Simulation summary

crystal  method  remark  separation energy [J/m2]
the Σ53 (720)[001] symmetric tilt grain boundary in fcc Rh  r2SCAN  not checked against measurements  3.91